First-principles data

formula & space group & case & theory & remark & density of states within about 0.2 eV of the Fermi energy [states/eV per atom] \\
\hline
ScPt2In & Fm-3m & (110) surface, 11.5 Å film & r²SCAN+SOC & doubtful & 0.461 \\
Y3CBi & P63/mmc & (10-10) surface, 11.7 Å film & GGA-PBEsol & - & 0.973 \\